DFT results

* LaPt₂Si₂ (I4/mmm), neutral carbon at an interstitial site (Cᵢ), periodic cell with 25 atoms: optB86b-vdW density of states within about 0.4 eV of the Fermi level 0.413 states/eV per atom
* orthorhombic PtGe: DFT (PBE) density of states within about 0.4 eV of the Fermi level 0.267 states/eV per atom
* gray tin (Sn), neutral copper at an interstitial site (Cuᵢ), periodic cell with 32 atoms: DFT (PBEsol) density of states within about 0.4 eV of the Fermi level 0.157 states/eV per atom
* Mo₃B₂ (P4/mbm), neutral hydrogen at an interstitial site (Hᵢ), periodic cell with 30 atoms: r²SCAN+D3(BJ) density of states within about 0.4 eV of the Fermi level 0.477 states/eV per atom
* α-Zr (P6₃/mmc): SCAN density of states within about 0.4 eV of the Fermi level 0.988 states/eV per atom
* VTaC₂ (R-3m): rVV10 density of states within about 0.4 eV of the Fermi level 0.435 states/eV per atom
* TiTaAl4 (Amm2), neutral Al vacancy (site 2 of 4), 36-atom cell: DFT (PBE) density of states within about 0.4 eV of the Fermi level 0.453 states/eV per atom
* ZrTi₂O (Cmmm), tungsten-for-zirconium substitution (W_Zr) (14-fold site), x_W = 12.5%: WC density of states within about 0.4 eV of the Fermi level 0.770 states/eV per atom
* NaCl-type YSe, phosphorus-for-selenium substitution (P_Se), x_P = 6.25%: DFT (PBEsol) density of states within about 0.4 eV of the Fermi level 0.493 states/eV per atom
* alpha′-Ag₃In (Pm-3m), neutral indium-on-silver antisite defect (In_Ag), periodic cell with 32 atoms: PBE+D3(BJ) (remark: doubtful) density of states within about 0.4 eV of the Fermi level 0.322 states/eV per atom
* NiPdCo₄S₈ (F-43m): DFT (PBEsol) density of states within about 0.4 eV of the Fermi level 0.536 states/eV per atom, energy of mixing from NiCo2S4 and PdCo2S4 in the I41/amd structure 7.663 meV/atom
* NbMoSSe3 (P3m1): GFN1-xTB (tight binding) (remark: doubtful: it relaxed to a cell whose proportions differ from the given one's by over 8%) density of states within about 0.4 eV of the Fermi level 0.582 states/eV per atom
* B20 CrSi, neutral chromium vacancy (V_Cr), periodic cell with 32 atoms: DFT (LDA) density of states within about 0.4 eV of the Fermi level 0.903 states/eV per atom
* Mg (Fm-3m), neutral H interstitial, 36-atom cell: vdW-DF2 density of states within about 0.4 eV of the Fermi level 0.442 states/eV per atom
* Mo₃CoB₃ (Cmcm): DFT (LDA) density of states within about 0.4 eV of the Fermi level 0.473 states/eV per atom
* AgCu5Sn2 (Pmm2), Ga substituting for Sn (site 1 of 2), 12.5% Ga: DFT (PBE) density of states within about 0.4 eV of the Fermi level 0.274 states/eV per atom